With r²SCAN, we obtain for Sc incorporated on the Mo sublattice in MoTaSi2C4 (space group P3m1, #156) (1 in 4) a lattice constant a of 3.189 Å, a lattice constant c of 10.93 Å, a mean distance from the doped site to its 4 nearest neighbours of 2.138 Å and a change in volume per atom of 1.735 %.
Calculations on W4V5 (space group P-3m1, #164) with HSE12 yield a density of states within about 0.4 eV of the Fermi level of 0.699 states/eV per atom.
With HSE06, we obtain for the (10-10) surface of Mg4Ca3 (space group P6_3/m, #176) (8.1 Å film) a density of states within about 0.2 eV of the Fermi level of 0.637 states/eV per atom.
Calculations on Au3Ag2In (space group Pmmn) with WC yield a density of states within about 0.4 eV of the Fermi level of 0.274 states/eV per atom.
Calculations on Cd incorporated on the Pd sublattice in CuPd2Sc (space group P4/mmm, #123) (1 in 16) with LDA (remark: doubtful: it includes the strain energy of another functional's geometry) yield a substitution energy of 2.4 eV.
Calculations on ZrHfCN (space group I-4m2, #119) with PBEsol yield a lowest optical phonon at the zone centre (negative if imaginary) of 159.6 cm⁻¹.
With BEEF-vdW, we obtain for a neutral Sn-site vacancy (site 1 of 6) in Sn3SiGe4 (space group Cm, #8) (48-atom cell) (remark: doubtful: a label or description may not fit the structure that was computed) a density of states within about 0.4 eV of the Fermi level of 0.156 states/eV per atom.
With r2SCAN+D3(BJ), we obtain for a two-dimensional (2D) nanosheet of MoV2Te6 (space group C2/m, #12) (1 layer) a mean distance to the nearest neighbour of 2.626 Å, a height between the outermost atoms of 3.862 Å, a lattice constant a of 3.534 Å and a lattice constant b of 18.39 Å.